## PtPdSi4 (R-3m)
DFT-PBEsol results
computed band gap: 0.0 eV

## W2S3Te, sheet
WC results
computed band gap: 1.6 eV

## PdCu2Al3 (P4/mmm), (001) biaxial strain, ε = +1.6%
HSE12 results
computed band gap: 0.0 eV

## zirconium pentatelluride (Cmcm), uniaxial strain ε = +1.5% along [001]
SCAN+rVV10 results
computed band gap: 0.0 eV
observed: ZrTe5 (Cmcm): band gap = 0.01 eV (single crystal, approximate, chemical vapour transport grown, resistivity peak at 145 K)

## C16H11N3 (P-1), at 3 GPa
r2SCAN+D3(BJ) results
computed band gap: 1.7 eV

## Ni7CoIn4 (P-6m2)
DFT-PBEsol results
computed band gap: 0.0 eV

## Al2AsBi (I-42d)
BEEF-vdW results
computed band gap: 0.7 eV

## Sr2ScAuO6 (Fm-3m)
LAK results
computed band gap: 2.0 eV

## C8H6Se2 (P21/c), at 4 GPa
B1WC results
computed band gap: 3.1 eV

## Y5AgSe8 (I-4)
DFT-HSE06 results
computed band gap: 2.4 eV

## CoNiAl (I4mm)
BEEF-vdW results
computed band gap: 0.0 eV

## W (Pm-3n), -1% uniaxial strain along [111]
LAK results
computed band gap: 0.0 eV
observed: unstrained W (β, Pm-3n): band gap = 0 eV (a metal, no gap)

## WPt2SSe5 (P3m1)
DFT (LDA) results
computed band gap: 0.0 eV

## FeMnPt3Ni (P4mm)
r2SCAN-L results
remark: not the ground state
computed band gap: 0.0 eV

## V4GaGe (P4/mmm)
DFT-r2SCAN results
computed band gap: 0.0 eV

## Co3Ni4 (I4/mmm)
MS-B86bl results
computed band gap: 0.0 eV